Simulation summary

[r2SCAN+rVV10] caesium graphite in No. 191: formation energy = -0.1 eV per atom; vs experiment: CsC8 (phase not stated): formation enthalpy = -20.2 kcal/mol, or -0.0973 eV/atom (298 K)